{"compound": "cubic GdNi2O4", "space_group": "Fd-3m", "method": "r2SCAN+U", "magnetization M [Bohr magnetons per atom]": 1.43}
{"compound": "TiMoB", "space_group": "Cmcm", "method": "DFT-r2SCAN", "magnetization M [Bohr magnetons per atom]": 0.00}
{"compound": "rhombohedral NaSr3TaO6", "space_group": "R-3c", "method": "r2SCAN+rVV10", "magnetization M [Bohr magnetons per atom]": 0.00}
{"compound": "rhombohedral Sr2P2S6", "space_group": "R-3", "method": "r2SCAN+rVV10", "magnetization M [Bohr magnetons per atom]": 0.00}
{"compound": "antiperovskite Sc3InN", "space_group": "Pm-3m", "method": "DFT-r2SCAN", "magnetization M [Bohr magnetons per atom]": 0.00}
{"compound": "rhombohedral FeV3(PO4)6", "space_group": "R3", "method": "r2SCAN+U", "remark": "the magnetic order is undecided", "magnetization M [Bohr magnetons per atom]": 0.15}
{"compound": "microcline (KAlSi3O8)", "method": "DFT-r2SCAN", "magnetization M [Bohr magnetons per atom]": 0.00}
{"compound": "orthorhombic Al2CS", "space_group": "Pna21", "method": "r2SCAN+rVV10", "magnetization M [Bohr magnetons per atom]": 0.00}
{"compound": "tetragonal AgCuZnGeTe4", "space_group": "I-4", "method": "DFT-r2SCAN", "magnetization M [Bohr magnetons per atom]": 0.00}
{"compound": "orthorhombic PdP2O6", "space_group": "Pmna", "method": "DFT-r2SCAN", "magnetization M [Bohr magnetons per atom]": 0.00}
{"compound": "Mg4CdSe5", "space_group": "P3m1", "method": "DFT-r2SCAN", "magnetization M [Bohr magnetons per atom]": 0.00}
{"compound": "orthorhombic AgZn2F5", "space_group": "Cmcm", "method": "r2SCAN0", "magnetization M [Bohr magnetons per atom]": 0.00}
{"compound": "cubic Cu4HfTe4", "space_group": "P-43m", "method": "DFT-r2SCAN", "magnetization M [Bohr magnetons per atom]": 0.00}
{"compound": "AgInTeSe", "space_group": "I212121", "method": "r2SCAN+rVV10", "magnetization M [Bohr magnetons per atom]": 0.00}
{"compound": "monoclinic CaSc2Te4", "space_group": "P2/m", "method": "DFT-r2SCAN", "magnetization M [Bohr magnetons per atom]": 0.00}
{"compound": "Mg2Ge3O8", "space_group": "P4332", "method": "r2SCAN+rVV10", "magnetization M [Bohr magnetons per atom]": 0.00}
{"compound": "orthorhombic CsAu3Ga2", "space_group": "Pnma", "method": "DFT-r2SCAN", "magnetization M [Bohr magnetons per atom]": 0.00}
{"compound": "double perovskite LiBa2ReO6", "space_group": "Fm-3m", "method": "DFT-r2SCAN", "magnetization M [Bohr magnetons per atom]": 0.00}
{"compound": "monoclinic LiNb10O18", "space_group": "P21/c", "method": "r2SCANh", "magnetization M [Bohr magnetons per atom]": 0.03}
{"compound": "trigonal NaTi2N3", "space_group": "P-3m1", "method": "DFT-r2SCAN", "magnetization M [Bohr magnetons per atom]": 0.00}
{"compound": "orthorhombic AgHg2GaS4", "space_group": "Pmn21", "method": "DFT-HSE06", "magnetization M [Bohr magnetons per atom]": 0.00}
{"compound": "orthorhombic BiAsS3", "space_group": "Pnma", "method": "HSE06+D3", "magnetization M [Bohr magnetons per atom]": 0.00}
{"compound": "tetragonal NpCuPO", "space_group": "P4/nmm", "method": "DFT-r2SCAN", "magnetization M [Bohr magnetons per atom]": 0.00}
{"compound": "C15b Laves phase CaMgNi4", "method": "DFT-r2SCAN", "magnetization M [Bohr magnetons per atom]": 0.23}
{"compound": "Sc5Pd4Si6", "space_group": "Immm", "method": "DFT-r2SCAN", "magnetization M [Bohr magnetons per atom]": 0.00}
{"compound": "orthorhombic Rb3SbSe4", "space_group": "Pnma", "method": "r2SCAN+rVV10", "magnetization M [Bohr magnetons per atom]": 0.00}
{"compound": "cubic NdMgCu4", "space_group": "F-43m", "method": "DFT-r2SCAN", "remark": "4f moments left out", "magnetization M [Bohr magnetons per atom]": 0.00}
{"compound": "tetragonal RaCaCu2O4", "space_group": "P4/mmm", "method": "r2SCAN+U", "magnetization M [Bohr magnetons per atom]": 0.00}
{"compound": "cubic perovskite barium bismuthate", "method": "DFT-r2SCAN", "magnetization M [Bohr magnetons per atom]": 0.00}
{"compound": "orthorhombic LaNi3Rh2", "space_group": "Cmmm", "method": "DFT-r2SCAN", "remark": "the magnetic order is undecided", "magnetization M [Bohr magnetons per atom]": 0.00}
{"compound": "tetragonal Li2MgTiO4", "space_group": "I-4m2", "method": "DFT-HSE06", "magnetization M [Bohr magnetons per atom]": 0.00}
{"compound": "cubic Sr6HfSe8", "space_group": "Fm-3m", "method": "DFT-r2SCAN", "magnetization M [Bohr magnetons per atom]": 0.00}